The (10-10) surface of LaRuZn intermetallic in P-62m (18.0 Å slab) was studied in HSE, where its DOS near E<sub>F</sub> (about ±0.2 eV) equals 0.394 states/eV per atom.
The (1 0 0) surface of tungsten chromium boride (W<sub>3</sub>CrB<sub>4</sub>) in Imm2 (6.1 Å slab) was studied in HSE, where its DOS near E<sub>F</sub> (about ±0.2 eV) equals 0.362 states/eV per atom.
Within HSE, the (1 1 0) surface of Heusler GaRu<sub>2</sub>V (6.3 Å slab) is found to have a DOS near E<sub>F</sub> (about ±0.2 eV) of 0.540 states/eV per atom.
Within vdW-DF-C09, the (1 1 0) surface of Rh<sub>4</sub>Co intermetallic in I4/m (4.2 Å slab) is found to have a DOS near E<sub>F</sub> (about ±0.2 eV) of 2.246 states/eV per atom, a spin polarization ratio near the Fermi energy of -10.07 % and a highest spin magnetic moment among all atomic sites of 1.869 μ_B.
The (100) surface of NbPd2 in I4/mmm (6.7 Å film) was studied in GGA-PBEsol, where its DOS near E<sub>F</sub> (about ±0.2 eV) equals 1.251 states/eV per atom.
Within GGA-PBEsol, the (1 0 0) surface of molybdenum cobalt nickel silicide (Mo<sub>3</sub>CoNi<sub>2</sub>Si<sub>3</sub>) in Imm2 (5.5 Å slab) is found to have a DOS near E<sub>F</sub> (about ±0.2 eV) of 1.018 states/eV per atom.
Within PBEsol+SOC, VAu3 in P63/mmc (remark: not the ground state) is found to have a DOS near E<sub>F</sub> (about ±0.2 eV) of 1.118 states/eV per atom, a highest spin magnetic moment among all atomic sites of 2.145 μ_B and a largest single-atom μ<sub>orb</sub> (magnitude) of 0.092 μ_B.
The (1 0 0) surface of Ti<sub>4</sub>Fe intermetallic in I4/m (10.6 Å slab) was studied in OFR2, where its DOS near E<sub>F</sub> (about ±0.2 eV) equals 1.262 states/eV per atom.
Within GGA-PBEsol, a slab cut parallel to the (10-10) plane of magnesium zinc oxide (MgZn<sub>2</sub>O<sub>3</sub>) (roughly 10 Å in thickness, a {211} face of the cubic parent, outermost zinc substituted with copper) is found to have a DOS near E<sub>F</sub> (about ±0.2 eV) of 0.380 states/eV per atom, a spin polarization ratio near the Fermi energy of -61.72 % and a highest spin magnetic moment among all atomic sites of 0.335 μ_B.
A slab cut parallel to the (100) plane of niobium iron boride (NbFe<sub>4</sub>B<sub>2</sub>) (film thickness ~8 Å, plane indexed on the ordered lattice, Ru replacing the outermost Fe atoms) was studied in GGA-PBEsol, where its DOS near E<sub>F</sub> (about ±0.2 eV) equals 1.020 states/eV per atom.
Pd6NiAl2 in Fmmm was studied in GGA-PBEsol, where its DOS near E<sub>F</sub> (about ±0.2 eV) equals 0.585 states/eV per atom, its isotropic shear modulus μ (Hill approximation) equals 60.11 GPa, its VRH Young's modulus equals 163.1 GPa, its ν (Hill average) equals 0.356, its longitudinal wave speed c<sub>L</sub> in a polycrystal equals 5.170 km/s and its transverse elastic wave velocity in the polycrystal equals 2.443 km/s.
The (1 0 0) surface of zirconium sulfide (ZrS) in P4/nmm (16.1 Å slab) was studied in GGA-PBEsol, where its DOS near E<sub>F</sub> (about ±0.2 eV) equals 0.566 states/eV per atom.
Within r²SCAN, the (1 0 0) surface of TiZrGeSi<sub>3</sub> in C2 (4.3 Å slab) (remark: doubtful) is found to have a DOS near E<sub>F</sub> (about ±0.2 eV) of 0.401 states/eV per atom.
The (10-10) surface of Y<sub>2</sub>RuIn<sub>3</sub> intermetallic in P6<sub>3</sub>/mmc (15.0 Å slab) was studied in DFT-LDA, where its DOS near E<sub>F</sub> (about ±0.2 eV) equals 0.748 states/eV per atom.
The (10-10) surface of Fr2BiF6 in P-3m1 (11.4 Å film) was studied in r²SCAN-L (remark: doubtful: the average over energy may be far from the value at the Fermi level itself, and can even change the other way), where its DOS near E<sub>F</sub> (about ±0.2 eV) equals 0.576 states/eV per atom.
The (1 1 0) surface of V<sub>8</sub>Au intermetallic in I4/mmm (12.5 Å slab) was studied in r²SCAN+SOC, where its DOS near E<sub>F</sub> (about ±0.2 eV) equals 1.246 states/eV per atom.
Within AM05, the (110) surface of MgZrZn2 in Fm-3m (6.9 Å film) is found to have a DOS near E<sub>F</sub> (about ±0.2 eV) of 0.628 states/eV per atom.
A slab cut parallel to the (11-20) plane of Zr<sub>4</sub>CSb<sub>2</sub>As (~7 Å thick, outermost Sb replaced by P) was studied in HSE, where its DOS near E<sub>F</sub> (about ±0.2 eV) equals 0.520 states/eV per atom.
The (1 1 0) surface of W<sub>2</sub>VGeSi<sub>5</sub> in I4mm (6.8 Å slab) was studied in r²SCAN+SOC, where its DOS near E<sub>F</sub> (about ±0.2 eV) equals 0.672 states/eV per atom.
The (100) surface of PdAuAgIn in I-4m2 (8.3 Å film) was studied in optPBE-vdW, where its DOS near E<sub>F</sub> (about ±0.2 eV) equals 0.401 states/eV per atom.
Within GGA-PBEsol, the (1 0 0) surface of lanthanum ruthenium iron phosphide (LaRuFeP<sub>2</sub>) in I-4m2 (7.8 Å slab) is found to have a DOS near E<sub>F</sub> (about ±0.2 eV) of 0.849 states/eV per atom.
Within r²SCAN+D3(BJ), the (1 1 0) surface of La<sub>8</sub>PtAu<sub>2</sub> intermetallic in C2/m (10.0 Å slab) is found to have a DOS near E<sub>F</sub> (about ±0.2 eV) of 1.302 states/eV per atom.
The (10-10) surface of ZnTi<sub>2</sub>N MAX phase (12.9 Å slab) was studied in r²SCAN, where its DOS near E<sub>F</sub> (about ±0.2 eV) equals 0.638 states/eV per atom.
Within GGA-PBEsol, Sc4Te4Se in C2/m is found to have a DOS near E<sub>F</sub> (about ±0.2 eV) of 0.426 states/eV per atom, an isotropic shear modulus μ (Hill approximation) of 36.94 GPa, a VRH Young's modulus of 90.19 GPa, a ν (Hill average) of 0.221, a longitudinal wave speed c<sub>L</sub> in a polycrystal of 4.267 km/s and a transverse elastic wave velocity in the polycrystal of 2.555 km/s.
The (1 1 0) surface of Rh<sub>5</sub>CuAl<sub>4</sub> intermetallic in P4/mmm (8.4 Å slab) was studied in HSE, where its DOS near E<sub>F</sub> (about ±0.2 eV) equals 0.287 states/eV per atom.
Fe<sub>6</sub>PtPdNi<sub>2</sub> intermetallic in P4mm was studied in HSEsol, where its DOS near E<sub>F</sub> (about ±0.2 eV) equals 0.317 states/eV per atom, its spin polarization ratio near the Fermi energy equals -33.22 % and its highest spin magnetic moment among all atomic sites equals 3.496 μ_B.
Au<sub>3</sub>Al<sub>2</sub> intermetallic in R-3m was studied in DFT-LDA, where its DOS near E<sub>F</sub> (about ±0.2 eV) equals 0.328 states/eV per atom.
The (10-11) surface of nickel selenide (Ni<sub>2</sub>Se<sub>3</sub>) in R-3c (5.0 Å slab) was studied in AM05, where its DOS near E<sub>F</sub> (about ±0.2 eV) equals 0.787 states/eV per atom.
Within HSE, the (110) surface of WMo2Cr in P4/mmm (6.5 Å film) is found to have a DOS near E<sub>F</sub> (about ±0.2 eV) of 0.622 states/eV per atom.
The (11-20) surface of cobalt nickel indium antimonide (CoNi<sub>2</sub>InSb) in P-6m2 (8.2 Å slab) was studied in r²SCAN, where its DOS near E<sub>F</sub> (about ±0.2 eV) equals 0.632 states/eV per atom, its spin polarization ratio near the Fermi energy equals -17.97 % and its highest spin magnetic moment among all atomic sites equals 1.595 μ_B.
A (101) film of TaIr (about 11 Å thick ({210} on the underlying cubic axes), with Pd for the outermost Ir) was studied in DFT-LDA, where its DOS near E<sub>F</sub> (about ±0.2 eV) equals 0.875 states/eV per atom.
Within GGA-PBEsol, the (10-10) surface of Y3Ag2Al in P-3m1 (4.4 Å film) is found to have a DOS near E<sub>F</sub> (about ±0.2 eV) of 1.121 states/eV per atom.